Simulation summary

Q: What does r²SCAN give for an O atom (neighbours In at 2.04 Å (which has 4 O), In at 2.20 Å (5 O), In at 2.36 Å (5 O), In at 2.47 Å (6 O); 2.14 Å from the defect) at an O vacancy (charge +1; the missing O was bonded to 2 In and 1 Ga; nearest metals In at 1.7 Å, Ga at 2.0 Å, In at 2.3 Å, In at 3.0 Å and In at 3.4 Å) in amorphous In-Ga-Zn-O (In:Ga:Zn = 3:1:1) (remark: a learned potential made the glass; it may ionize in a larger cell; this form is never the stable one in HSE06)?
A: The net s spin on the atom (in its PAW sphere) is 0.007 electrons and the net p spin on the atom (in its PAW sphere) is 0.043 electrons.

Task: estimate the r²SCAN+rVV10 result for the ligand transfer F* + AlCl(CH3)2 → CH3* + AlFCl(CH3), which hands CH3 to a top Hf atom (originally bonded to 5 F and 3 O; already with 1 CH3 in place of as many F) on fluorinated monoclinic HfO2(-111), with 18.3 F per nm² (1.31 nm² cell) (remark: this method missed its lab check on barriers; a higher saddle may lie on the way; a lower path may exist; a surface atom is also pulled from its site; the barrier may be largely the molecule's release from another site; the starting surface has a lower form; the surface is metastable, as it has a lower form).
Answer: activation barrier (from the adsorbed state) 1.44 eV, transition-state energy (relative to the separated reactants) -0.08 eV and reverse barrier (from the adsorbed products) 0.96 eV

Q: What does r²SCAN give for interstitial N in PtAl2 [Fm-3m] (most stable site, N next to 4 Al and 1 Pt)?
A: The Bader charge of N is -2.15 e and the Bader volume of N is 14.8 Å³.

Task: estimate the optB88-vdW//r²SCAN+rVV10 result for an inhibitor layer of hexanethiol (bound by HexSH → C6H13S* + ½ H2) on clean W(110) (cell footprint 1.48 nm²) (remark: r2SCAN+rVV10 missed its lab check on layers' densities and losses).
Answer: reaction energy per added molecule (from 4 to 4.7 per nm²) -2.50 eV, reaction energy per added molecule (from 4.7 to 5.4 per nm²) -2.08 eV, reaction energy per added molecule (from 5.4 to 6.1 per nm²) -2.25 eV and reaction energy per added molecule (from 6.1 to 6.7 per nm²) 0.46 eV

Q: What does HSE give for the Zr–vacancy complex (Zr$_{Ga}$–V$_{Ga}$) in β-Ga$_{2}$O$_{3}$ [C2/m] (most stable configuration on the diffusion path) (remark: depends on the cell's size; a rival form or path lies close; not checked against measurements)?
A: The lowest principal value of the elastic dipole (positive if it expands the crystal) (charge -2, Fermi level at the valence band top) is 2.8 eV, the middle principal value of the elastic dipole (positive if it expands the crystal) (charge -2, Fermi level at the valence band top) is 10.1 eV and the highest principal value of the elastic dipole (positive if it expands the crystal) (charge -2, Fermi level at the valence band top) is 18.9 eV.

Q: What does harmonic transition-state theory on r²SCAN+rVV10//rev-vdW-DF2 give for the surface reaction TiCl$_{4}$(ads) + H(ads) → TiCl$_{3}$(ads) + HCl(ads) on Si-terminated TiSi(210) (lattice parameters b < c < a) (remark: the same calculation in rev-vdW-DF2 missed its lab check on barriers)?
A: The log10 of the forward rate constant in s⁻¹ (200 °C, per site at unit coverages) is -1.9, the log10 of the forward rate constant in s⁻¹ (300 °C, per site at unit coverages) is 0.8, the log10 of the forward rate constant in s⁻¹ (400 °C, per site at unit coverages) is 2.7 and the log10 of the backward rate constant in s⁻¹ (300 °C, per site at unit coverages) is 9.1.

Q: What does RPBE-D3//r²SCAN+rVV10 give for SiH4 adsorbed on bare zinc-blende ZnS(110) (intact molecule, surface coverage 0.82 nm^-2) (remark: the same calculation in r2SCAN+rVV10 missed its lab check)?
A: The adsorption energy (negative if bound) is -0.35 eV.

Task: estimate the r²SCAN+rVV10//rev-vdW-DF2 result for Al(N(CH3)2) adsorbed on Al-terminated Al3Ti(110) (remark: the same calculation in rev-vdW-DF2 missed its lab check).
Answer: formation energy (against Al(s), CH4(g), NH3(g) and H2(g)) 1.19 eV

Task: estimate the r²SCAN+rVV10 result for a gain peak (mostly the O-H stretch of OH bonded to Mo) in the infrared difference spectrum (after less before, reacting groups only, field normal to the surface, 20 cm-1 line width) of the step O-MoCl4* + H2O + H2O → O-MoCl3(OH)* + HCl + H2O (earlier: MoCl5 binds at O-H and loses Cl as HCl) on α-cristobalite SiO$_{2}$(101) surface with 4.9 single silanol groups per nm² (cell covering 1.6 square nanometres) (remark: not checked against measurements; the product may have lower forms).
Answer: infrared intensity gained (per cell, as that of one line of the same height) 9.4 km/mol

Q: What does B2GP-PLYP-D3(BJ)//ωB97X-D3(BJ) give for the dissociation of gaseous TeCl(NH$_{2}$) into TeCl and NH$_{2}$ (remark: not checked against measurements)?
A: The bond dissociation energy at 0 K is 2.31 eV.

Q: What does ωB97M-V/SMD//B3LYP-D4 give for the seventh transition state in the aqueous cleavage of the Si-N bond of SiF2-NH in the ring SiF2NH(SiH2NH)2 (a cluster model of silicon nitride) by acid hydrolysis with H3O⁺ (3 further explicit waters, etchant at 1 mol/L, associative path; at this point: Si-N breaks)?
A: The Si-N Wiberg bond order (bond to the leaving group) is 0.11, the intrinsic atomic orbital charge on the central Si is 1.93 e and the intrinsic atomic orbital charge on the leaving N is -1.01 e.

Task: estimate the HSE result for O vacancy near the amorphous HfO$_{2}$/amorphous Al$_{2}$O$_{3}$ interface (site in the amorphous HfO$_{2}$ film, 3.0 Å off interface 2, CN = 2 (Hf)) (remark: one site in one model; a lower structure may be missing; this method missed its lab check).
Answer: transition level above valence band of amorphous HfO2 (+2/+1) 3.83 eV, transition level below conduction band of amorphous HfO2 (+2/+1) 1.73 eV, transition level above valence band of amorphous Al2O3 (+2/+1) 3.57 eV and transition level below conduction band of amorphous Al2O3 (+2/+1) 1.87 eV

Task: estimate the harmonic transition-state theory on RPBE//rev-vdW-DF2 result for the dissociation of adsorbed Ni(CH$_{2}$CHCH) into adsorbed Ni and adsorbed CH$_{2}$CHCH on the mixed Al/Ni-terminated NiAl(110) surface.
Answer: log10 of the forward rate constant in s⁻¹ (200 °C) 3.8, log10 of the forward rate constant in s⁻¹ (300 °C) 5.4, log10 of the forward rate constant in s⁻¹ (400 °C) 6.5 and log10 of the backward rate constant in s⁻¹ (300 °C, per site at unit coverages) 10.5

Task: estimate the LDA result for fcc Rh Σ5 (210)[001] symmetric tilt grain boundary with Ni segregant (sitting substitutionally on Rh positions, solute excess counted as 3.1 solute atoms per nm²) (remark: the functionals differ on the solute's moment).
Answer: magnetic moment of the Ni solute 0.00 μB

Task: estimate the harmonic transition-state theory on RPBE//rev-vdW-DF2 result for the reaction SiF3N(CH3)2* → SiF2N(CH3)2* + F* on Ni/Si-terminated NiSi(111) (remark: the saddle is mainly another motion than the bond's breaking).
Answer: log10 of the backward rate constant in s⁻¹ (300 °C, per site at unit coverages) -4.9 and log10 of the reaction probability per collision from the gas (300 °C) -16.6

Q: What does ωB97M-V without VV10//ωB97X-D3(BJ) give for gaseous HfCl3(NH2) (name: amidotrichlorohafnium) (remark: not checked against measurements)?
A: The mean static electronic polarizability is 13.3 Å³.